Calculated properties

When Zr5N4 (I4/m) is calculated with SCAN+rVV10 (remark: doubtful: it includes the strain energy of another functional's geometry), the formation enthalpy is -1.87 eV/atom. When Y3Co2Zn (P4/mmm) is calculated with HSE06 (remark: doubtful), the formation enthalpy is -0.39 eV/atom. When PbCdS2 (P3m1) is calculated with r2SCAN, the formation enthalpy is -0.59 eV/atom. When YSc2InP (P4/mmm) is calculated with SevenNet-0 (machine-learned potential), the formation enthalpy is -0.72 eV/atom.